DFT results

orthorhombic LiCr3O8 in Pnnm, no. 58, +1% uniaxial deformation along [001] by r²SCAN (remark: not the ground state) -> net spin moment 0.25 μB per atom
TaWN2 in P4/mmm, on the lattice of TaNbN2 by r²SCAN (remark: doubtful) -> Fermi-surface average of v_F 6.491 10⁵ m/s